DFT results

crystal & space group & system & functional & net spin within the atom's Voronoi cell [electrons] \\
\hline
monoclinic HfO$_2$ & P2$_1$/c & $\mathrm{C_{O}}$-$\mathrm{Cu_{i}}$ complex, charge 0, spin 1/2, on the O site with 4 Hf at a mean 2.20 Å, about C1 symmetry, nucleus: Hf with 6 O at 2.04 to 2.25 Å and 1 C at 2.33 Å, 2.33 Å from the atom with the most spin & DD-PBE0 on HSE06 geometries & 0.076 \\